Computed values

TaRuAu (space group I4mm), (110) surface, 7.0 Å film; r2SCAN; vacuum work function: 4.9 eV
HfCoSi (space group Pnma), (010) surface, 5.7 Å film; vdW-DF2; vacuum work function: 4.7 eV
GaIn8Pt3 (space group Pm-3m), (111) surface plane, 7.4 Å film; r2SCAN; vacuum work function: 4.2 eV
AlPd5Zn2 (space group I4/mmm), (100) surface plane, 8.0 Å film; r2SCAN (remark: doubtful); vacuum work function: 4.6 eV
Cr3N2 (space group R-3c), (0001) surface plane, 4.7 Å film; LDA; vacuum work function: 5.9 eV
CoSiSr (space group P4/nmm), (100) surface plane, 3.9 Å film; HSEsol; vacuum work function: 3.9 eV
Hf6GaP2 (space group P-62m), (10-10) surface, 18.5 Å film; HSE06; vacuum work function: 3.7 eV
YbAl2Ge2, (0001) film, about 14 Å thick; HSE06 (remark: doubtful); vacuum work function: 4.4 eV
N2TaZr3 (space group Cmcm), (010) surface plane, 11.0 Å film; r²SCAN+D3(BJ)-ATM; vacuum work function: 3.6 eV
GaIr2Ti (space group I4/mmm), (100) surface plane, 6.1 Å film; r²SCAN+SOC; vacuum work function: 4.6 eV
Pt4Cu5 (space group I4/mmm), (100) surface, 3.9 Å film; r2SCAN; vacuum work function: 4.9 eV
TiAgIn (space group P63/mmc), (11-20) surface, 4.6 Å film; r²SCAN+D3(BJ); vacuum work function: 4.4 eV
Hf3Se2, V_Hf^{×} defect (10-fold site) in a sheet, 20-atom cell; r²SCAN+rVV10; vacuum work function: 4.3 eV
CrB-type scandium monosilicide, (100) surface plane, 4.0 Å film; LDA; vacuum work function: 4.1 eV
InLa5Se4 (space group I4/m), (100) surface plane, 9.7 Å film; BEEF-vdW; vacuum work function: 3.0 eV
Li2NbF6 (space group P-31m), (10-10) surface, 8.6 Å film; PBEsol (remark: doubtful: a missing or small moment may come from starting with too little spin, or none); vacuum work function: 2.8 eV